When dicarbonyl(cyclopentadienyl)cobalt adsorbed on a full inhibitor layer of acetylacetone (enol) (bound by Hacac → C5H7O2* + ½ H2; 2.5 per nm²), less one molecule per cell, on clean Ru(0001) (surface cell area 1.57 nm²) is calculated with r²SCAN+rVV10 (remark: not checked against measurements), the non-dissociative adsorption energy (negative if bound) is -0.84 eV.

When HfCl4 adsorbed on a full inhibitor layer of pivalic acid (bound by tBuCOOH + OH* → C5H9O2* + H2O; 2.8 per nm²), less one molecule per cell, on a-SiO2 (4.1 OH/nm²) (surface cell area 1.45 nm²) is calculated with rev-vdW-DF2//r²SCAN+rVV10 (remark: not checked against measurements; one patch of a glass that a learned potential made; the slab has a lower form), the non-dissociative adsorption energy (negative if bound) is -0.96 eV.

When dicarbonyl(cyclopentadienyl)cobalt adsorbed on a-Si3N4 slab terminated by NH2 (4.3 nm⁻²) and NH (4.3 nm⁻²) (surface cell area 1.16 nm²) is calculated with ωB97M-V//r²SCAN+rVV10 (remark: not checked against measurements; one patch of a glass that a learned potential made; the slab has a lower form), the non-dissociative adsorption energy (negative if bound) is -0.77 eV.

We ran rev-vdW-DF2//r²SCAN+rVV10 on H2O adsorbed on a full inhibitor layer of acetylacetone (enol) (bound by Hacac + OH* → C5H7O2* + H2O; 3.6 per nm²) on a-Al2O3 (7.2 OH/nm²) (surface cell area 1.11 nm²) (remark: r2SCAN+rVV10 missed its lab check on layers' densities and losses; one patch of a glass that a learned potential made; the slab has a lower form) and found that its non-dissociative adsorption energy (negative if bound) is -0.81 eV.

We ran r²SCAN+rVV10 on tetrakis(dimethylamido)hafnium adsorbed on a full inhibitor layer of ethanol (bound by EtOH → C2H5O* + ½ H2; 5.4 per nm²) on clean Co(0001) (surface cell area 1.47 nm²) (remark: not checked against measurements) and found that its non-dissociative adsorption energy (negative if bound) is -0.67 eV.

When MoCl5 adsorbed on TiN(111), with a full layer of NH in the places of the next N (0.93 nm² cell) is calculated with RPBE//r²SCAN+rVV10 (remark: not checked against measurements; crowded by its periodic images; the adsorbed molecule is an ion), the non-dissociative adsorption energy (negative if bound) is -0.94 eV.

When bis(cyclopentadienyl)dihydridomolybdenum adsorbed on a full inhibitor layer of (dimethylamino)trimethylsilane (bound by SiMe3(NMe2) → SiC5H14N* + ½ H2; 2.0 per nm²), less one molecule per cell, on clean Mo(110) (surface cell area 1.54 nm²) is calculated with optB88-vdW//r²SCAN+rVV10 (remark: not checked against measurements), the non-dissociative adsorption energy (negative if bound) is -2.56 eV.

We ran r²SCAN+rVV10 on MoO2Br2 adsorbed on bare C54-TiSi2(001) (1.57 nm² cell) (remark: not checked against measurements; includes a rearrangement of the surface; the slab has a lower form) and found that its non-dissociative adsorption energy (negative if bound) is -5.81 eV.

We ran rev-vdW-DF2//r²SCAN+rVV10 on MoF6 adsorbed on a full inhibitor layer of 3-hexyne (bound by hexyne → C6H9* + ½ H2; 3.4 per nm²), less one molecule per cell, on clean W(110) (surface cell area 1.48 nm²) (remark: not checked against measurements) and found that its non-dissociative adsorption energy (negative if bound) is -2.57 eV.

We ran r²SCAN+rVV10 on tetrakis(dimethylamido)hafnium adsorbed on a full inhibitor layer of bis(dimethylamino)dimethylsilane (bound by SiMe2(NMe2)2 + H* → SiC4H12N* + C2H7N; 1.7 per nm²), less one molecule per cell, on amorphous HfO2 with 6.7 OH per nm² (1.19 nm² cell) (remark: not checked against measurements; one patch of a glass that a learned potential made) and found that its non-dissociative adsorption energy (negative if bound) is -1.45 eV.

We ran HSE06-D3(BJ)//r²SCAN+rVV10 on MoCl5 adsorbed on a full inhibitor layer of acetic acid (bound by AcOH + OH* → C2H3O2* + H2O; 5.7 per nm²), less one molecule per cell, on wurtzite CoO(0001) with 5.7 bridging OH per nm² (a model of cobalt's native oxide) (1.40 nm² cell) (remark: not checked against measurements; it binds more strongly between the inhibitors) and found that its non-dissociative adsorption energy (negative if bound) is -0.78 eV.

When tetrakis(tert-butoxo)hafnium adsorbed on a full inhibitor layer of acetylacetone (enol) (bound by Hacac → C5H7O2* + ½ H2; 2.7 per nm²) on clean Cu(111) (surface cell area 1.48 nm²) is calculated with optB88-vdW//r²SCAN+rVV10 (remark: not checked against measurements; the inhibitors move aside, over an unknown barrier), the non-dissociative adsorption energy (negative if bound) is -1.08 eV.